Simulation summary

α-quartz O2Si, K_i defect, spin-1/2 center with charge 0 and roughly C1 symmetry
functional: PBEsol on HSE06 geometries
remark: this charge is never the stable one
spin population summed over all K atoms: 0.00 electrons
spin population summed over all O atoms: 0.44 electrons
spin population summed over all Si atoms: 0.56 electrons